Simulation summary

elementary step (CH3)2NNH2* → N(CH3)2* + NH2* on Mo(110) at an Br precoverage of 5.3 nm⁻², cell cross-section 1.12 nm^2; harmonic transition-state theory on optB88-vdW//rev-vdW-DF2 (remark: the same calculation in rev-vdW-DF2 missed its lab check on clean surfaces' barriers; the layer rearranges into a higher form than its reference, and a lower one may exist; may be too fast, as any rise to the separated fragments isn't counted); log10 of the forward rate coefficient in s⁻¹ at 200 °C 9.1; log10 of the forward rate coefficient in s⁻¹ at 300 °C 9.9; log10 of the forward rate coefficient in s⁻¹ at 400 °C 10.4
ordered AlSb0.5As0.5 (P-4m2), I atom occupying a Sb lattice site, atomically ordered alloy; r²SCAN+rVV10 with HSE06 band edges (remark: a charge may not be stable); zero-phonon line energy E_ZPL for capture of a hole by the defect with charge +1 1.12 eV; dFC (hole capture, initial charge state +1) 0.46 eV; average vibrational quantum for hole capture by a center of charge +1 22 meV; lower bound to the Huang-Rhys S factor for hole capture at a centre in charge state +1 20.9; classical energy barrier for hole capture by multiphonon emission at charge +1 0.23 eV; free-to-bound emission linewidth at 300 K (hole capture in charge state +1) 0.37 eV
a-InGaO (In:Ga = 1:1), O atom (bonded to 1 In and 3 Ga; to 1 In and 2 Ga without the defect; 3.71 Å from the defect) at an O vacancy holding one H (charge -1; as H on metal; the missing O was bonded to 3 In and 1 Ga; nearest metals Ga at 1.9 Å, In at 2.4 Å, In at 2.6 Å, In at 2.7 Å and In at 3.1 Å); LAK on r²SCAN geometries (remark: such values missed their lab check; a learned potential made the glass; it may ionize in a larger cell; metals trap two of the electrons, and in HSE06 such forms are almost never as stable as charge +1; includes a lasting rearrangement of the glass); nuclear quadrupole coupling constant C_Q of ¹⁷O 4.88 MHz
non-crystalline In–Ga–Zn oxide with [In]:[Ga]:[Zn] = 2:3:1, O atom (of those within 4 Å) whose 1s level changes most at an O vacancy (charge 0); LAK with a full core hole on r²SCAN geometries (remark: such values missed their lab check; a learned potential made the glass; some sites may ionize in a larger cell; some sites include a lasting rearrangement of the glass); O K-edge XANES onset at 0.25 Mb (mean of the 3 sites with 3 In and 1 Zn nearest neighbours, broadened by 1 eV, energy scale aligned to the measured ZnO peak) 531.26 eV; O K-edge XANES onset at 0.25 Mb (mean of the 5 sites with 1 In and 2 Ga nearest neighbours, broadened by 1 eV, energy scale aligned to the measured ZnO peak) 531.77 eV; O K-edge XAS onset energy averaged over the 4 sites coordinated by 1 In, 1 Ga and 1 Zn (at a cross section of 0.25 Mb, broadened by 1 eV, aligned to the experimental ZnO peak) 531.66 eV; centroid of the O K-edge X-ray absorption spectrum between 528 and 548 eV, broadened by 1 eV, aligned to the experimental peak of ZnO and averaged over 32 sites 538.47 eV; lowest O K-edge XAS centroid among 32 sites (528–548 eV window, 1 eV broadening, aligned to the experimental peak of ZnO) 537.94 eV; highest of 32 site-resolved oxygen K-edge absorption centroids (taken from 528 to 548 eV, spectra broadened by 1 eV and calibrated to the experimental ZnO peak) 539.25 eV
non-crystalline In–Ga–Zn oxide with [In]:[Ga]:[Zn] = 5:1:3, H that isn't a hydroxyl's at an O vacancy holding one H (charge 0; with one electron trapped on metals); HSE06 on r²SCAN geometries (remark: not checked against measurements; a learned potential made the glass; such forms are almost never the stable ones; most sites may ionize in a larger cell; some sites aren't minima in HSE06; some sites ionize in HSE06); mean ¹H A_iso over 5 sites 49 MHz; lowest ¹H Fermi contact hyperfine coupling among 5 sites 10 MHz; max. a_iso(¹H) over 5 sites 79 MHz; 1σ width of the distribution of ¹H isotropic hyperfine couplings over 5 sites 31 MHz
4H-SiC(11-20) with an overlayer of SiO2, Si atom (bonded to 2 O at 1.56 to 1.65 Å, 1 H at 1.81 Å and 1 C at 1.82 Å; 2.2 Å from the defect's centre; 0.8 Å into the amorphous SiO2 from the interface) at an O vacancy (charge +2; 0.6 Å into the amorphous SiO2 from the interface) in a stack; HSE06 (remark: one small model of the interface); IAO partial charge on Si in the ground state 1.55 e
alpha-Al2O3 (R-3c), Cr on Al's site, charge +1, spin 1, about C1 symmetry, nucleus: O with 1 Cr at 1.87 Å and 3 Al at 1.88 to 2.01 Å, 1.87 Å from the atom with the most spin; PBEsol on HSE06 geometries; ¹⁷O A_iso 2.64 MHz; anisotropic ¹⁷O hyperfine coupling constant b (A∥ = a + 2b) 2.22 MHz; ¹⁷O NQCC -2.49 MHz; atomic spin population (Voronoi partitioning) 0.033 electrons
the reaction Ti(N(CH3)2)2Cl2* + Si* → Ti(N(CH3)2)2Cl* + SiCl* on Si/Ti-terminated Ti5Si3(0001); r²SCAN+rVV10//rev-vdW-DF2 (remark: this method puts whole depositions too far uphill; run without spin, with rev-vdW-DF2's change with spin added; the program warned about an electronic state); ΔE_rxn (species adsorbed separately) 0.24 eV
alpha-gallium mononitride, Ag atom occupying a Ga lattice site, charge -1, spin 1/2, about C3v symmetry, nucleus: N with 3 Ga at 1.88 to 1.90 Å and 1 Ag at 2.20 Å, 3.53 Å from the atom with the most spin, mean of 3 alike; DD-PBE0 on HSE06 geometries; ¹⁴N Fermi contact hyperfine constant 3.34 MHz; dipolar hyperfine coupling T of ¹⁴N (A∥ = A_iso + 2T) 3.37 MHz; ¹⁴N NQCC -1.05 MHz; atomic spin population (Voronoi partitioning) 0.063 electrons
a-GaZnO (Ga:Zn = 1:1), Zn atom (bonded to 5 O; 3.00 Å from the defect) at interstitial H (charge -1; as H on metal; nearest metals Ga at 1.6 Å, Zn at 2.2 Å, Ga at 2.5 Å, Zn at 2.9 Å and Zn at 3.0 Å); r²SCAN (remark: not checked against measurements; a learned potential made the glass; usually not the lowest form at this charge; without the cell's charged background, about 0.2 eV higher per unit of positive charge; with the core hole its sign may differ); Zn 1s binding energy shift without final-state effects, relative to the Zn average in the defect-free film -0.10 eV; Zn 1s binding energy shift in the initial-state approximation, relative to the same atom without the defect 0.12 eV
amorphous InGaZnO4 surface model (OH coverage = 6.9 nm⁻²), band of the N-H stretch of hydrogen-bonded NH bonded to C and Si (one mode per cell) at the reacting site before the step O-H* + O-SiH2(NHtBu)* → (O)2SiH2* + tBuNH2 (earlier: SiH2(NHtBu)2 binds at O-H and loses NHtBu as tBuNH2), supercell cross-section 1.2 nm²; PBEsol (remark: such values missed their lab check in r2SCAN+rVV10; one small patch, and a learned potential made the glass); ω_harm 3221 1/cm
a-InGaO (In:Ga = 1:5), O atom (bonded to 1 In and 2 Ga; 3.95 Å from the defect) at interstitial H (charge -1; as a hydroxyl; nearest metals Ga at 2.5 Å, Ga at 2.6 Å, Ga at 2.8 Å, Ga at 3.0 Å and Ga at 3.2 Å); HSE06 on r²SCAN geometries (remark: such values missed their lab check; a learned potential made the glass; metals trap two of the electrons, and in HSE06 such forms are almost never as stable as charge +1; includes a lasting rearrangement of the glass); nuclear quadrupole coupling constant C_Q of ¹⁷O 6.07 MHz